Within DFT (r2SCAN), an O atom (bonded to 2 Ga and 1 Zn at 1.83 to 1.94 Å) in a-GaZnO (Ga:Zn = 1:1) (pristine structure from quench run 4) (remark: such values missed their lab check; a learned potential made the glass) is found to have a quadrupole coupling C_Q of ¹⁷O of 4.95 MHz and a field-gradient asymmetry η of 0.26. gaseous SiF3(OEt) (name: ethoxytrifluorosilane) was studied in binary-encounter-Bethe (BEB) theory on Hartree-Fock orbitals with an ωB97M-V threshold (remark: this method missed its lab check), where its peak total electron-impact ionization cross section equals 10.8 Å². The reaction ZrI3* + F* → ZrFI3(g) at the added Zr atom (originally bonded to 6 F) on β-ZrF4(100) decorated with a single ZrF4 unit (1.54 nm² surface cell) was studied in ωB97M-V//r²SCAN+rVV10 (remark: not checked against measurements), where its desorption energy of the etch product equals 1.83 eV. the bcc Mo(110) / 4 atomic planes of CsCl-type NiAl(110) / bcc Mo(110) junction (bottom layer first, near-coincidence cell with 6, 4 and 6 surface unit cells, strain no more than 3.1%, twist angles between neighbouring crystals' close-packed directions θ_1 = 16°, θ_2 = 16°) was studied in PBEsol + Landauer transport (remark: the same calculation in r2SCAN missed its lab check on sharp joins of pure metals; an idealized interface), where its specific resistance equals 2.47 fΩ m², its mean electron reflection probability equals 74.2 % and its Landauer conductance per area equals 0.3007 ×10¹⁵ S/m². An N atom (in C6H18N3Sn; bonded to 2 C and Sn, and to Al of the surface; one of 2 alike) of reacted Sn(NMe2)4 (split into C6H18N3Sn (on Al) and C2H6N (on Al)) on bare (111)-oriented aluminum surface (adsorbed at a surface density of 0.91 × 10¹⁴ per cm²) was studied in r²SCAN on r²SCAN+rVV10 geometries (remark: other products may be lower), where its Bader charge of N (ground state) equals -1.44 e, its Bader charge of N (with the core hole, counting its charge) equals -1.30 e and its adsorbate's gain of Bader electrons with the core hole (which overstates the charge transfer) equals 0.58. A surface O atom (bonded to Hf, and to W of the adsorbate; 1.1 Å below the adsorbate-free surface's top heavy atom) beside intact adsorbed WCl6 on OH-terminated amorphous HfO2 (6.7 OH nm⁻²) (adsorbed at a surface density of 0.84 × 10¹⁴ per cm²) was studied in r²SCAN on r²SCAN+rVV10 geometries (remark: one small patch, and a learned potential made the glass; at best metastable, as a reacted form is lower; a bond of the surface opens), where its Bader charge of O (ground state) equals -1.01 e and its Bader charge of O (with the core hole, counting its charge) equals -0.68 e. Within transition-state theory on rev-vdW-DF2//r²SCAN+rVV10, the etch step *TaF3 + *F → TaF4(g) (the Ta is an adatom, and takes F from the terrace) on Ta(110) with 3.3 F per nm² on its terrace (1.23 nm² cell) (remark: not checked against measurements; a lower path may exist; its electronic state is in doubt; the products lie above the transition state) is found to have a log10 of the rate constant of crossing the barrier in s⁻¹ (from the start of the path, 25 °C) of 0.7, a log10 of the rate constant of crossing the barrier in s⁻¹ (from the start of the path, 250 °C) of 6.2 and a log10 of the rate constant of crossing the barrier in s⁻¹ (from the start of the path, 600 °C) of 9.0. Within DFT (PBEsol), polar o-Hf0.25Zr0.75O2 with 12.5% of the cations replaced by Ga and 3.12% of the O sites left vacant as compensation (no applied stress, random alloy modelled by one Zr21Hf7Ga4O62 SQS, single-domain, axis convention: 1 the longest axis, 3 parallel to P on the fluorite-referenced branch) (remark: not checked against measurements; the polar phase is strongly distorted) is found to have a piezoelectric constant d33,f of a clamped film (along c) of -4.00 pm/V.